Calculated properties

Compound & Symmetry & Method & Remark & Result \\
\hline
MnGeO4 & P42/m & r2SCAN & - & maximum on-site magnetic moment 2.45 μB; magnetization 0.00 T; energy gain of the FM state over the most stable alternative spin configuration -50 meV per magnetic atom \\
SrScTi3SiN3 & Cmcm & r2SCAN & the magnetic order is undecided & maximum on-site magnetic moment 0.20 μB; magnetization 0.00 T; magnitude of the spin polarization at the Fermi level 0.00 %; energy gain of the FM state over the most stable alternative spin configuration -2 meV per magnetic atom \\
SrReO4 & Cmcm & r2SCAN & the magnetic order is undecided & maximum on-site magnetic moment 0.08 μB; magnetization 0.03 T; magnitude of the spin polarization at the Fermi level 6 %; energy gain of the FM state over the most stable alternative spin configuration 1 meV per magnetic atom \\
Al3UMo4O20 & P-1 & r²SCAN+U & the magnetic order is undecided & maximum on-site magnetic moment 0.71 μB; magnetization 0.03 T; energy gain of the FM state over the most stable alternative spin configuration 0.0 meV per magnetic atom \\
Cr3Mn10Si5 & I4mm & r2SCAN & - & maximum on-site magnetic moment 3.62 μB; magnetization 0.16 T; magnitude of the spin polarization at the Fermi level 29 % \\
Sc2Fe2I & P63/mmc & r2SCAN & - & maximum on-site magnetic moment 1.54 μB; magnetization 0.00 T; magnitude of the spin polarization at the Fermi level 0.00 %; energy gain of the FM state over the most stable alternative spin configuration -5 meV per magnetic atom \\
SrVTeO6 & P312 & r2SCAN & - & maximum on-site magnetic moment 0.78 μB; magnetization 0.00 T; energy gain of the FM state over the most stable alternative spin configuration -7 meV per magnetic atom \\
Mg2VF6 & P42/mnm & r²SCAN+U & the magnetic order is undecided & maximum on-site magnetic moment 2.28 μB; magnetization 0.34 T; energy gain of the FM state over the most stable alternative spin configuration 0.0 meV per magnetic atom \\
Ga24NbB7N32 & P1 & HSE06 & the magnetic order is undecided & maximum on-site magnetic moment 0.73 μB \\
Y7Al16NbN24 & Pm & r²SCANh & the magnetic order is undecided & maximum on-site magnetic moment 0.85 μB; magnetization 0.04 T \\
Mn2InN & P63/mmc & r2SCAN & - & maximum on-site magnetic moment 3.43 μB; magnetization 0.00 T; magnitude of the spin polarization at the Fermi level 0.00 %; energy gain of the FM state over the most stable alternative spin configuration -256 meV per magnetic atom \\
Ba7ThTa15MoO48 & P3 & r2SCAN & the magnetic order is undecided & maximum on-site magnetic moment 1.63 μB; magnetization 0.03 T; energy gain of the FM state over the most stable alternative spin configuration 0.0 meV per magnetic atom \\